Simulation summary

barium aluminum titanium oxide BaAl2Ti2O8 (space group P-3)
functional: DFT (r2SCAN)
∂E_g/∂p: 16.1 meV/GPa
calculated hydrostatic deformation potential of the gap (dE_g/dlnV): -1.22 eV
calculated logarithmic volume derivative of the minimum direct bandgap: -1.26 eV
bulk modulus of elasticity: 76.3 GPa

copper tantalum oxide CuTaO3 (space group R-3)
functional: DFT (r2SCAN)
E above hull: 146 meV atom⁻¹
E_coh: 6.25 eV atom⁻¹
crystal density: 8.40 g/cm^3
energy of formation including the spin-orbit interaction: -2.168 eV atom⁻¹

VW2Cr (space group P4/mmm)
functional: DFT (r2SCAN)
NN V–W separation: 2.63 Å
NN W–Cr separation: 2.63 Å

LiAcNpO5 (space group C2/c)
functional: r2SCAN+U
E above hull: 0.0 meV atom⁻¹
crystal density: 7.52 g/cm^3

BaCdGeSe4 (space group Ama2)
functional: r2SCAN+rVV10
electron DOS effective mass: 0.47 m0
effective density of states at the conduction band edge at 300 K: 8e+18 cm⁻³
CB1–CB2 separation: 0.73 eV
hole effective mass m_h*: 0.94 m0
effective hole mass for density of states calculations: 1.3 m0
VB effective density of states at 300 K: 3.9e+19 cm⁻³

niobium indium gallium boride Nb4InGaB2 (space group P-6m2)
functional: DFT (r2SCAN)
ΔE_f: -0.5 eV atom⁻¹

Cs3ZnH5 (space group I4/mcm)
functional: hybrid DFT (HSE06)
calculated energy band gap: 3.7 eV

cesium zinc bromide CsZnBr3 (space group C2/m)
functional: r2SCAN+rVV10
electron DOS effective mass: 0.37 m0
effective density of states at the conduction band edge at 300 K: 5.7e+18 cm⁻³
CB1–CB2 separation: 0.89 eV
hole effective mass m_h*: 1.7 m0
effective hole mass for density of states calculations: 2.1 m0
VB effective density of states at 300 K: 7.8e+19 cm⁻³

C17H13ClFNO3 (space group P-1)
functional: r2SCAN+rVV10
effective mass of electrons at an angle of 2° to the crystallographic b axis: 4.5 m0

orthorhombic caesium lead bromide (space group Pnma)
functional: r2SCAN shifted to the HSE06 gap + SOC
index of refraction for a-polarized light (589 nm): 2.09
refractive index for 589 nm light polarised parallel to the b-axis: 2.17
refractive index n in the crystallographic c direction at λ = 589 nm: 2.13

Ta2Cr3Si (space group P63/mmc)
functional: DFT (r2SCAN)
absorption cross section per particle volume (C_abs/V) for a small sphere immersed in water, 400 to 700 nm: 10 μm²/μm³
absorption cross section per particle volume (C_abs/V) for a small sphere immersed in water, 700 to 1350 nm: 2.9 μm²/μm³

intermetallic CaMgGa4 (space group P-6m2)
functional: DFT (r2SCAN)
ε_2 at 3 eV excluding the intraband (Drude) term: 19
ε_2 at 5 eV excluding the intraband (Drude) term: 5.8

TmAu2 (space group I4/mmm)
functional: DFT (r2SCAN)
plasma energy: 5.20 eV
rms band velocity at the Fermi level: 8.10 ×10⁵ m/s
interconnect figure of merit ρλ: 15.5 ×10⁻¹⁶ Ω m²
lowest Drude plasma frequency: 5.14 eV
Drude plasma energy (maximum over directions): 5.33 eV
ρ × λ (best axis): 13.8 ×10⁻¹⁶ Ω m²

cesium yttrium silver sulfide CsY2Ag3S5 (space group Cmcm)
functional: r2SCAN shifted to the HSE06 gap
calculated absorption edge offset above E_g: 0.19 eV
photon energy hν at the 10 per micron onset of direct absorption: 3.39 eV
absorption coefficient at 589 nm from direct transitions: 0.00 per μm
limiting efficiency of a 0.5-micrometre-thick solar cell based on the direct absorption spectrum: 7.9 %

intermetallic Pt2AgAu4 (space group P1)
functional: DFT (r2SCAN)
plasma energy: 4.69 eV
rms band velocity at the Fermi level: 6.52 ×10⁵ m/s
interconnect figure of merit ρλ: 15.9 ×10⁻¹⁶ Ω m²
lowest Drude plasma frequency: 4.02 eV
Drude plasma energy (maximum over directions): 5.17 eV
ρ × λ (best axis): 13.7 ×10⁻¹⁶ Ω m²

lanthanum manganese antimonide La2MnSb4 (space group P-4m2)
functional: r2SCAN+rVV10
zz component of the La electric-field-gradient tensor in its principal axis system: 3.39 ×10²¹ V/m²
η_Q(La): 0.86
La quadrupolar coupling magnitude: 16.9 MHz
highest pure quadrupole resonance frequency of lanthanum: 3.33 MHz
zz component of the Mn electric-field-gradient tensor in its principal axis system: 1.58 ×10²¹ V/m²
η_Q(Mn): 0.00